DFT results

Compound; Symmetry; Functional; net magnetic moment μ [μB/atom]
W2MoO7; P21/c; r2SCAN+U+rVV10; 0.40
Ru2FeAl; P4/mmm; r2SCAN; 0.00